TiSSe (space group Pmn21, orthorhombic)
functional: rVV10
density of states within about 0.4 eV of the Fermi level: 0.323 states/eV per atom